DFT results

With GGA-PBEsol, we obtain for the band of the bend of CH bonded to two C and Ru (mixed with the C-C stretch of CH bonded to two C and Ru; the 3rd highest in wavenumber of 6 such; 2 modes per cell) at the reacting site after the step Si-H* + RuCp2 → Si-Ru(C5H5)* + CpH on Si(100)-(2×1):H with one H bonded to each Si of every dimer (slab model with a cell area of 1.2 nm²) (remark: not checked against measurements; the product may have lower forms; rough, from few k-points) an infrared band strength per cell, summed over the two in-plane axes of 12 km/mol.